DFT results

Calculations on the gas-phase reaction Y(tBu)3 → Y(tBu)2 + tBu with PBE0-D3(BJ) yield a Y-C distance to the leaving ligand in the reactant of 2.335 Å, a total Wiberg-Mayer bond order to the leaving ligand of 0.68, a relaxed force constant of the bond that breaks of 146 N/m, a Bader charge on the leaving ligand in the reactant of -0.64 e and an electronic dissociation energy to unrelaxed fragments of 274 kJ/mol.
Calculations on the gas-phase reaction YMeCl2 → YCl2 + Me with PBE0-D3(BJ) yield a Y-C distance to the leaving ligand in the reactant of 2.310 Å, a total Wiberg-Mayer bond order to the leaving ligand of 0.81, a relaxed force constant of the bond that breaks of 155 N/m, a Bader charge on the leaving ligand in the reactant of -0.64 e and an electronic dissociation energy to unrelaxed fragments of 326 kJ/mol.